r2SCAN+rVV10 predicts that B2 TbMg(110) on top of cubic titanium nitride (100), fit 2 has a W_sep of 2.06 J m⁻², a smallest cross-interface atomic separation of 2.19 Å and a contact potential difference V_CPD of 0.841 eV.
r2SCAN+rVV10 predicts that cuprite cuprous oxide (110) on top of monoclinic bismuth diselenide (100) has a W_sep of 1.32 J m⁻², a smallest cross-interface atomic separation of 2.25 Å and an interfacial dipole shift of -0.505 eV.
r2SCAN+rVV10 gives Pnma ThSe2(100) on F-43m InSb(110) a W_sep of 0.256 J m⁻², a smallest cross-interface atomic separation of 2.59 Å and an interfacial dipole shift of 1.35 eV.
r2SCAN+rVV10 gives trigonal erbium oxyselenide (0001) on top of tetragonal copper gallium sulfide (101) a W_sep of 0.496 J m⁻², a smallest cross-interface atomic separation of 1.98 Å and an interfacial dipole shift of -0.757 eV.
r2SCAN+rVV10 predicts that hexagonal indium nitride (0001)A on top of cubic germanium(111), fit 2 has a W_sep of 2.55 J m⁻² and a smallest cross-interface atomic separation of 1.83 Å.
r2SCAN+rVV10 predicts that cubic ZrRu(110) on top of zircon-type hafnium silicate (101) (remark: this method failed a lab check: work of separation) has a W_sep of 1.94 J m⁻².
r2SCAN+rVV10 gives perovskite Ti3AlN(111) on top of rhombohedral MgPdF6(0001) (remark: this method failed a lab check: work of separation) a W_sep of 6.90 J m⁻².
r2SCAN+rVV10 predicts that ZrSi2-type hafnium digermanide (001) on top of hexagonal BaAgP(10-12) (remark: this method failed a lab check: work of separation) has a W_sep of 1.21 J m⁻².
r2SCAN+rVV10 predicts that hexagonal Al5C3N(0001) on top of tetragonal niobium dioxide (100) has a W_sep of 0.715 J m⁻², a smallest cross-interface atomic separation of 1.92 Å and an interfacial dipole shift of 0.608 eV.
r2SCAN+rVV10 gives Pnnm Zr2Se(100) on P63/mmc Cr2AlC(0001) a W_sep of 3.10 J m⁻², a smallest cross-interface atomic separation of 2.26 Å and a contact potential difference V_CPD of -0.824 eV.
r2SCAN+rVV10 predicts that hexagonal magnesium telluride (11-20) on top of silicon carbide (110) (F-43m) has a W_sep of 1.02 J m⁻², a smallest cross-interface atomic separation of 2.17 Å and an interfacial dipole shift of -0.141 eV.
r2SCAN+rVV10 gives R-3m Bi(0001) on I-42d MgGeP2(110) (remark: this method failed a lab check: work of separation) a W_sep of 0.463 J m⁻².
r2SCAN+rVV10 predicts that monoclinic lithium orthotantalate (001) on top of tetragonal Cu2CdSiTe4(001) has a W_sep of 0.585 J m⁻², a smallest cross-interface atomic separation of 1.95 Å and an interfacial dipole shift of -0.418 eV.
r2SCAN+rVV10 predicts that P6/mmm AlB2(0001) on P-3m1 HfTe2(0001) has a W_sep of 0.406 J m⁻², a smallest cross-interface atomic separation of 3.39 Å and a contact potential difference V_CPD of 1.21 eV.
r2SCAN+rVV10 predicts that Fm-3m BaF2(111) on I-42d CuPN2(100) has a W_sep of 0.605 J m⁻², a smallest cross-interface atomic separation of 1.96 Å and an interfacial dipole shift of -1.13 eV.
r2SCAN+rVV10 gives cubic barium fluoride (110) on top of cubic cadmium sulfide (110) a W_sep of 0.663 J m⁻², a smallest cross-interface atomic separation of 2.30 Å and an interfacial dipole shift of -2.03 eV.
r2SCAN+rVV10 gives hexagonal potassium arsenide (10-10) on top of cubic indium phosphide (110) a W_sep of 0.601 J m⁻², a smallest cross-interface atomic separation of 2.76 Å and an interfacial dipole shift of -2.28 eV.
r2SCAN+rVV10 predicts that orthorhombic nickel germanide (001) on top of L12 CuAu3(100) has a W_sep of 2.51 J m⁻², a smallest cross-interface atomic separation of 2.34 Å and a contact potential difference V_CPD of -0.502 eV.
r2SCAN+rVV10 predicts that monoclinic CuNbO3(110) on top of hexagonal cadmium sulfide (10-10) has a W_sep of 0.654 J m⁻², a smallest cross-interface atomic separation of 2.29 Å and an interfacial dipole shift of -0.176 eV.
r2SCAN+rVV10 predicts that Fm-3m HoTe(100) on C2/m Ga2O3(100) (remark: this method failed a lab check: work of separation) has a W_sep of 0.380 J m⁻².
r2SCAN+rVV10 gives Pbcn Mo2C(111) on Fm-3m Cu(100) a W_sep of 3.66 J m⁻², a smallest cross-interface atomic separation of 2.05 Å and a contact potential difference V_CPD of -0.564 eV.
r2SCAN+rVV10 gives cubic ceria(111) on top of hexagonal zinc oxide (0001)A a W_sep of 1.40 J m⁻², a smallest cross-interface atomic separation of 1.98 Å and an interfacial dipole shift of -0.385 eV.
r2SCAN+rVV10 predicts that α-Al(111) on top of orthorhombic K2PtS2(001) (remark: this method failed a lab check: work of separation) has a W_sep of 0.390 J m⁻².
r2SCAN+rVV10 gives hexagonal LiPd(0001) on top of rock-salt indium monotelluride (100), fit 2 a W_sep of 1.63 J m⁻², a smallest cross-interface atomic separation of 2.56 Å and a contact potential difference V_CPD of -0.629 eV.